crystal  system  functional  remark  mean ICOHP per F–La bond for added F coordinated to 4 La and lying more than 0.6 Å below at least one of them [eV]  average order of the F–La bonds as given by ICOBI for introduced fluorine (coordinated by 4 La, at least one exceeding its height by more than 0.6 Å)
a rearranged form of fluorinated hexagonal La2O3(0001), with F, after replacing 3.3 O per nm² by 2 F each  1.20 nm² cell  r2SCAN+rVV10  a rebuilt layer, which a real surface needn't reach; from a provisional projection; the slab may be too thin  -2.18  0.23